DFT results

When an isolated neutral Mg–Co atom pair (lowest electronic state found, head-on collision, vs. center-of-mass energy) is calculated with scalar-relativistic r²SCAN (remark: not checked against measurements), the turning-point distance for a collision energy of 300 eV is 0.642 Å, the turning-point distance for a collision energy of 1000 eV is 0.4298 Å and the turning-point distance for a collision energy of 3000 eV is 0.2841 Å.

We ran RPBE on zinc at the coincidence-lattice interface of copper (111) with the tantalum-terminated (0001) face of WC-type TaN (areal solute density 1/0.66 nm⁻², commensurate 4:3 surface cells, θ = 30°, ε(TaN) = -0.6%, -0.6%) (remark: not checked against measurements; an idealized interface, with no sites tried inside the TaN) and found that its E_seg at the most favorable segregation site, relative to a substitutional site in bulk Cu (negative if bound) is -0.05 eV.

We ran optB88-vdW//rev-vdW-DF2 on the bond cleavage step SiCl3N(C(CH3)(NCH3))(CH3)* → SiCl2N(C(CH3)(NCH3))(CH3)* + Cl* on the Si termination of IrSi(011) in the b < a < c setting (remark: the same calculation in rev-vdW-DF2 missed its lab check; a lower, chelated state may have been missed; DFT didn't follow the whole path) and found that its activation energy (E_a) relative to the adsorbed reactant state is 0.42 eV.

We ran ωB97M-V/SMD//B3LYP-D4 on wet-chemical oxidation of the Ge–Ge bond in the germanium model Ge(GeH3)2F-GeH3 with aqueous H2O2 as the oxidant (1 M etchant, +3 explicit H2O, multi-step oxidation) (remark: this method missed its lab check) and found that its electronic complexation energy (reactant complex minus separated reactants) is -35.0 kJ mol⁻¹, its electronic energy of TS1 (Ge–O bond formation and 2 H transfers) relative to the separated reactants is 22.1 kJ mol⁻¹, its relative electronic energy of the adduct intermediate (separated reactants set to zero) is 21.1 kJ mol⁻¹, its electronic energy of the second transition state relative to the separated reactants (Ge-O forms, Ge-Ge breaks and O-O breaks) is 80.0 kJ/mol and its electronic energy ΔE of the product complex referenced to the free reactants is -407.6 kJ mol⁻¹.